Computed values

According to transition-state theory with Eckart tunneling on PW6B95-D3(BJ)//ωB97X-D3(BJ) (ωB97X-V for some structures), the gas-phase oxidative addition Ru(PhEt) + NH3 → RuH(PhEt)(NH2) (PhEt: ethylbenzene) (remark: the same calculation in ωB97M-V missed its lab check on rates; needs a change of spin, so may be far slower; may be far slower at low pressure) has a log10 of the rate constant in cm³ molecule⁻¹ s⁻¹ (100 °C, triplet path, high-pressure limit) of -15.2, a log10 of the rate constant in cm³ molecule⁻¹ s⁻¹ (200 °C, triplet path, high-pressure limit) of -14.8, a log10 of the rate constant in cm³ molecule⁻¹ s⁻¹ (300 °C, triplet path, high-pressure limit) of -14.5 and a log10 of the rate constant in cm³ molecule⁻¹ s⁻¹ (400 °C, triplet path, high-pressure limit) of -14.2. According to HSE, Li₂CdSn [Fm3̄m] (r²SCAN geometry) (remark: the lattice has imaginary phonons at 295 K in one or more functionals) has a ballistic conductance per area (across the (001) plane) of 0.540 ×10¹⁵ S/m², a ballistic conductance per area (across the (110) plane) of 0.599 ×10¹⁵ S/m² and a ballistic conductance per area (across the (111) plane) of 0.612 ×10¹⁵ S/m². At the LC-ωPBE-D3(BJ)/SMD//B3LYP-D4 with no outer waters level, the aqueous equilibrium [Ru(H2O)6]³⁺ + C2O4²⁻ ⇌ [Ru(C2O4)(H2O)4]⁺ + 2 H2O (ligand, in any protonation state: oxalate) (remark: the same calculation in ωB97M-V/SMD missed its lab check; the method's mean absolute error on like measurements is 8.8 log units) shows a log10 of the binding constant at 25 °C of 26.4. At the r2SCAN ΔSCF level, an In atom (neighbours O at 2.10, 2.14, 2.15 and 2.29 Å; H at 1.85 Å; nearest metal Ga at 3.08 Å; 1.85 Å from the defect) at an O vacancy holding one H (charge +1; as H on metal; the missing O was bonded to 2 In and 2 Ga; nearest metals Ga at 1.8 Å, Ga at 2.2 Å, In at 2.3 Å, In at 2.7 Å and Ga at 3.5 Å) in a-InGaO (In:Ga = 1:2) (remark: not checked against measurements; a learned potential made the glass; includes a lasting rearrangement of the glass; without the cell's charged background, about 0.2 eV higher per unit of positive charge) shows a core-level In 3d binding-energy shift (relative to its element's mean in the defect-free film) of 0.18 eV. At the r²SCAN level, a Zn atom (neighbours O at 1.95, 1.96 and 2.15 Å; H at 1.64 Å; nearest metal Ga at 2.81 Å; 1.64 Å from the defect) at an O vacancy holding one H (charge -1; as H on metal; the missing O was bonded to 2 Ga and 2 Zn; nearest metals Ga at 1.5 Å, Ga at 1.6 Å, Zn at 1.9 Å, Zn at 2.4 Å and Zn at 2.9 Å) in a-GaZnO (Ga:Zn = 1:1) (remark: not checked against measurements; a learned potential made the glass; metals trap two of the electrons, and in HSE06 such forms are almost never as stable as charge +1; without the cell's charged background, about 0.2 eV higher per unit of positive charge; with the core hole its sign may differ) shows an initial-state Zn 1s binding-energy shift (relative to its element's mean in the defect-free film) of 0.08 eV and an initial-state Zn 1s binding-energy shift (relative to the same atom without the defect) of -0.28 eV. At the r²SCAN level, an O atom (bonded to 1 In and 2 Ga; to 1 In and 3 Ga without the defect; 1.78 Å from the defect) at an O vacancy (charge +2; the missing O was bonded to 2 Ga and 1 Zn; nearest metals Ga at 2.3 Å, Zn at 2.4 Å, Ga at 2.4 Å, Ga at 3.1 Å and In at 3.5 Å) in amorphous InGaZnO₄ (remark: not checked against measurements; a learned potential made the glass; without the cell's charged background, about 0.2 eV higher per unit of positive charge; with the core hole its sign may differ) shows an initial-state O 1s binding-energy shift (relative to its element's mean in the defect-free film) of 0.16 eV and an initial-state O 1s binding-energy shift (relative to the same atom without the defect) of 0.42 eV. At the r²SCAN level, an O atom (bonded to 3 In and 1 Zn; 3.04 Å from the defect) at an O vacancy holding one H (charge +1; as H on metal; the missing O was bonded to 2 Ga and 1 Zn; nearest metals Ga at 1.8 Å, Zn at 2.1 Å, Ga at 2.3 Å, Zn at 2.9 Å and In at 3.2 Å) in amorphous indium gallium zinc oxide with an atomic ratio of In:Ga:Zn = 2:1:2 (remark: such values missed their lab check; a learned potential made the glass) shows a quadrupole coupling C_Q of ¹⁷O of 3.36 MHz and a field-gradient asymmetry η of 0.13. At the optB88-vdW on rev-vdW-DF2 geometries level, an ordered monolayer of the phosphonic acid C12H24F3O3P (R-PO(OH)2 → RPO3H* + ½ H2, R = 12,12,12-trifluorododecyl) on (110) face of bare molybdenum (4.09 × 10¹⁴ molecules/cm², 2 per cell) (remark: not checked against measurements; noisy by about 0.05 eV) shows a work function of the uncoated surface of 4.86 eV. According to r2SCAN+rVV10, polar orthorhombic (Pca21) HfO₂ with Ti on 12.5% of the cation sites ((001) film, -2% epitaxial strain, one Hf₂₈Ti₄O₆₄ SQS supercell) has an effective coordination number of Ti of 6.4, a mean bond length of Ti of 2.019 Å, an effective coordination number of Hf of 6.8, a mean bond length of Hf of 2.111 Å, an effective coordination number of O of 3.4 and a mean bond length of O of 2.095 Å. According to transition-state theory on rev-vdW-DF2//r2SCAN+rVV10, the reaction Hf(NMe2)4 → Hf(NMe2)3* + NMe2* (Hf(NMe2)4 = tetrakis(dimethylamido)hafnium) at a full inhibitor layer of ethanethiol (bound by EtSH → C2H5S* + ½ H2; 6.3 per nm²) on bare ruthenium(0001) (1.57 nm² surface unit cell, gas-phase pressure of 10 Pa) (remark: not checked against measurements; a structure isn't fully relaxed; from a constrained structure, not a true saddle; the final products' energy is unknown; with estimated vibrations) has a log10 of the net rate per site in s⁻¹, ignoring competing reactions (150 °C) of -58.1, a log10 of the net rate per site in s⁻¹, ignoring competing reactions (250 °C) of -48.3 and a log10 of the net rate per site in s⁻¹, ignoring competing reactions (350 °C) of -41.6. According to r2SCAN+rVV10, the reaction [C6H6N]* + Ru(PhEt)(Et-chd) → [C6H6N]Ru(PhEt)* + Et-chd (Ru(PhEt)(Et-chd) = (1-ethyl-1,4-cyclohexadiene)(ethylbenzene)ruthenium) at a full inhibitor layer of aniline (bound by aniline → C6H6N* + ½ H2; 4.5 per nm²), less one molecule per cell, on clean TiN(100) (cell footprint 1.78 nm²) (remark: not checked against measurements; from a constrained structure, not a true saddle) has a transition-state energy (relative to the separated reactants) of 1.48 eV. According to r2SCAN with an RPA correction, the ISF lying in the (111) plane of C [Fd3̄m] has a fault energy of 304 mJ/m². According to rev-vdW-DF2, the reaction CHCCHO* → CHCCO* + H* on Cu(111) (remark: not checked against measurements) has a reaction energy (each species adsorbed separately) of 0.37 eV. According to r²SCAN, F incorporated on the O sublattice neighboring an O monovacancy (F_O–V_O) in monoclinic HfO₂ [P2₁/c] (first O site 3-coordinate by Hf, mean 2.08 Å, second O site 3-coordinate by Hf, mean 2.08 Å, spin-only moments 1 μB (charge +2) and 0 μB (charge +1), charge +1 in a higher-lying local minimum) (remark: the pair isn't bound at some charges; the host also self-traps holes; such values missed their lab check) has an emission width at 0 K (hole capture at charge +1) of 0.48 eV. According to GGA-PBEsol, Be incorporated on the Ta sublattice (Be_Ta) in WC-type TaN (remark: not checked against measurements) has a lowest principal value of the elastic dipole (positive if it expands the crystal) of -7.1 eV, a middle principal value of the elastic dipole (positive if it expands the crystal) of -7.1 eV and a highest principal value of the elastic dipole (positive if it expands the crystal) of -5.8 eV. According to r²SCAN, RuAl(110) / cubic 3C-SiC(111) (Si-terminated) coincidence interface containing interstitial O (A = 1.64 nm² per solute, coincidence lattice of 13:20 surface meshes, azimuthal rotation 16.1°, SiC strained by 0.8% and -1.3%) (remark: not checked against measurements; an idealized interface, with no sites tried inside the SiC) has a segregation energy from an interstitial site in bulk RuAl (negative if bound) (most stable site) of -2.63 eV.